Cu2ZnGeS4 in Pc by DFT (r2SCAN) -> energy given off on taking up O2 5.03 eV per molecule, mass that the first step takes up as O2 1.6 %
tungsten molybdenum sulfide (WMoS4) in Pmm2 by r²SCAN+rVV10 (remark: the crystal is unstable) -> energy given off on taking up O2 4.48 eV per molecule
Cs2ZnSb2Te5 in P21/m by HSEsol (remark: the crystal is unstable) -> energy given off on taking up O2 4.39 eV per molecule
La2Er2Mg2InAl in P-4m2, species: O2 by DFT (r2SCAN) -> energy given off on taking up O2 13.12 eV per molecule, mass that the first step takes up as O2 3.0 %
copper zinc gallium telluride (CuZn2GaTe4) in I-42m by r²SCAN+rVV10 (remark: the crystal is unstable) -> energy given off on taking up O2 5.76 eV per molecule